Computed values

DFT-PBEsol predicts that the (110) surface of C₄NbTa₂W in P4mm (11.1 Å film) has a density of states within about 0.2 eV of the Fermi energy of 0.409 states/eV per atom.

optB88-vdW predicts that a neutral La interstitial in La3Ru2Sn7 in P2/m (24-atom cell) has a density of states within about 0.4 eV of the Fermi energy of 0.539 states/eV per atom.

DFT-r2SCAN predicts that AuLaPtSi₂ in P4/nmm has a formation energy from the elements of -1.00 eV atom⁻¹.

DFT-PBEsol predicts that the (010) surface of FeOSe in P2₁/c (10.3 Å film) has a net spin moment of 0.74 μB per atom.